Computed values

r2SCAN predicts that the point defect Pt_Ir in Mg6IrZn in No. 139 (dopant: Pt, 11.1%) has a DOS near E_F (about ±0.4 eV) of 0.292 states/eV per atom. HSE06 predicts that a neutral Cu vacancy in NbCo4Cu in F-43m (24-atom cell) has a DOS near E_F (about ±0.4 eV) of 0.355 states/eV per atom, a degree of spin polarisation around E_F of -10.34 % and a highest spin moment of any atom of 1.995 Bohr magnetons.